| compound | symmetry | system | method | remark | result |
|---|---|---|---|---|---|
| HZO | Pc, No. 7 | defect pair of Hf-site La and O-site N, 0 charge state, polar o-phase, Hf and Zr ordered on alternate (001) planes, O site with O–Hf = 2.12–2.24 Å (×2) and O–Zr = 2.15–2.26 Å (×2) | r2SCAN | - | q_Bader(Zr) for one atom 5.1 Å from the defect center 2.67 e; q_Bader(O) for one atom 5.4 Å from the defect center -1.33 e |
| molybdenum | Im-3m, No. 229 | complex of off-centre F_Mo with one N interstitial, supercell, N_sites = 108 | r2SCAN | - | distance between the fluorine and nitrogen atoms in the most energetically favorable arrangement found 2.51 Å |
| TaN | P-6m2 | cleavage through a sheet of P on N sites in the (10-10) plane, WC-type structure, 2.95 P per nm² or 1 per 4 primitive cells of the plane, neutral cell, cut between atomic planes 1.70 Å apart, with N outermost on one side and Ta on the other | RPBE on rescaled r2SCAN geometries | not checked against measurements; may be of another magnetic state; the clean faces are a reconstruction, which may need heat to form | segregation energy per P atom from the bulk to the relaxed fracture surface (negative for an embrittler) -1.83 eV; relative change in relaxed W_sep vs. the pure crystal -29.2 %; energy per unit cross-sectional area to cleave into two relaxed surfaces 2.06 J/m² |
| gallium nitride | - | defect pair of Ga-site Li and a H interstitial defect, charge +1, spin 1, about Cs symmetry, nucleus: Ga with 4 N at 1.93 to 1.95 Å, 1.95 Å from the atom with the most spin, mean of 2 alike, the higher in isotropic coupling's size of 2 such | PBEsol on HSE06 geometries | the isotropic part lacks core polarization | A_iso(⁶⁹Ga) -36.0 MHz; Ga-69 dipolar hyperfine constant A_dip (A∥ = A_iso + 2A_dip) 1.14 MHz |
| ruthenium | P63/mmc, No. 194 | suspended (11-20)-oriented film, 0.68 nm in thickness,, 5 atomic layers thick, top surface covered by an ordered oxygen overlayer at 5 atoms nm⁻² | RPBE on rescaled r2SCAN geometries | this method missed its lab check on elements' work functions | electron work function W, mean of the top and bottom sides 4.43 eV |
| α-cristobalite SiO2(101) with 4.9 single silanols per nm² | - | band of the O-H stretch of weakly hydrogen-bonded OH bonded to Si (one mode per cell) at the reacting site after the step O-SiMe3* + AlMe2(OiPr) → O-AlMe(OiPr)* + SiMe4 (earlier: SiMe3(NMe2) binds at O-H and loses NMe2 as HNMe2), 1.6 nm² cell | rev-vdW-DF2 | such values missed their lab check in r2SCAN+rVV10; the product may have lower forms | vibrational frequency in the harmonic approximation 3480 cm^-1 |
| freestanding ZrO2 membrane with (-111) faces and 6 cation layers, derived from the monoclinic P21/c polymorph | - | 2 H2O per side, doping 1 Sr_Zr and 1 V_O per 44 Å² cell, dopants in the top cation layer | r2SCAN+rVV10 | not checked against measurements; includes a lasting rearrangement of the host; sensitive to the arrangement of H; the k-mesh can miss a band edge | ionization energy (IE) on the side nearer the dopant atoms 5.80 eV; energy from the valence band maximum to the vacuum level at the far face 6.64 eV; depth of the conduction band minimum below the vacuum level of the face near the dopants 1.58 eV; electron affinity of the far surface 2.42 eV; computed energy gap (counting any surface states) 4.22 eV |
| ScAl7N8 | Cm | Ir on Al's site, an ordered alloy, on the 2a site with 4 N neighbours at a mean 1.91 Å | r2SCAN with HSE06 band edges | spin-orbit coupling matters here, and is left out; less sure for a partly filled d or f shell; a charge may not be stable; an unsure finite-size correction; the carriers may be the host's own; the host's gap may be too narrow | ε(+3/+2) − Ev 0.18 eV; Ec − ε(+3/+2) 5.16 eV |
| perovskite BaZrO3 with 1 Mg for Zr and 1 W for Zr in 8 formula units | - | lowest arrangement found, stress-free, space group C2/m | r2SCAN+rVV10 | not checked against measurements; its symmetry isn't settled | O character of the VBM 0.98; normalized projection of the CBM onto W atoms 0.58; normalized projection of the CBM onto Zr atoms 0.23; normalized projection of the CBM onto O atoms 0.17 |
| β-ZrF4(-111) | - | ligand transfer F* + Al(C2H5)3 → C2H5* + AlF(C2H5)2, which hands C2H5 to a top Zr atom (originally bonded to 6 F), 1.80 nm² cell | r2SCAN+rVV10 | not checked against measurements | relative energy of the most stable bound configuration found, referenced to the separated reactants -1.73 eV; reaction energy from the most strongly bound state found to the separated products 1.83 eV |
| adlayer of Cp on Al/Cu-terminated η2-CuAl(001) (axes b < c < a) | - | cell cross-section 1.48 nm^2 | rev-vdW-DF2 | - | work function Φ at 0.7 nm⁻² 3.91 eV; average Bader charge per adsorbate at a coverage of 0.7 nm⁻² -0.72 e; work function Φ at 1.4 nm⁻² 3.81 eV; average Bader charge per adsorbate at a coverage of 1.4 nm⁻² -0.75 e; work function Φ at 2.0 nm⁻² 3.86 eV; average Bader charge per adsorbate at a coverage of 2.0 nm⁻² -0.75 e |
| cyclopentadienyl adsorbates on the Si/Ti-terminated Ti5Si3(0001) surface | - | cell cross-section 1.44 nm^2 | rev-vdW-DF2 | not checked against measurements; the surface itself rearranges; the program warned about an electronic state | E_f per adsorbate at 2.8 nm⁻² (average, referenced to CH4(g) and H2(g)) 4.40 eV |
| gold | Fm-3m, No. 225 | Y substituting for Au at the (111) coherent twin boundary | PBEsol on rescaled r2SCAN geometries (VASP) | not checked against measurements | E_seg at the site nearest the fault plane, negative for binding 0.000 eV; minimum segregation energy among sites near the fault, negative if attractive -0.026 eV |
| GaP:Se (F-43m, N_Se = 7.7×10²⁰ cm⁻³, 3.12% of P sites) | - | neutral dopants in a periodic supercell, undoped r2SCAN lattice parameters, without SOC | LAK on r2SCAN geometries | the same calculation in HSE06 missed its lab check | computed ΔEg on doping (host-like band edges) -0.002 eV |
| Ge(110) surface with all other surface sites capped by H | - | reaction AlCl3(g) → AlCl2* + Cl* (dissociative adsorption) at two bonded surface atoms (bare Ge and bare Ge), periodic surface cell, 1.36 nm² | r2SCAN+rVV10 | this method missed its lab check on barriers | Ea from the adsorbed state 0.25 eV; apparent activation energy (TS relative to the separated reactants) -1.34 eV; backward reaction barrier 0.00 eV |
| Pt-for-S substitution in a freestanding 1T-phase HfS2 monolayer | - | - | HSE06 | the same atoms are lower as another defect; no stable state was found at the charge between them; an unsure charge correction; such values missed their lab check | ε(+2/0) − Ev 0.19 eV; Ec − ε(+2/0) 1.99 eV; absolute (+2/0) transition level (vacuum level = 0) -6.87 eV |